* interstitial H near the polar-face SiO2/4H-SiC interfaces, model 3, depth 3.1 Å in the amorphous SiO2 from interface 1 with the Si-face (0001) 4H-SiC, bonds to 1 O when charged +1, to 1 Si when charged -1: r2SCAN (remark: one site in one model; a metastable level in HSE06; its rebonding leaves an atom further out short of a bond; the defect moves or rebonds away from this site; its depth differs with its charge; the same calculation in HSE06 missed its lab check) defect level (+1/0) above E_V of 4H-SiC 1.62 eV